Calculated properties

CdClO2Sb (space group P21/m, no. 11) was studied in DFT (LDA), where its hole conductivity effective mass (directional harmonic mean) equals 1.103 m_e.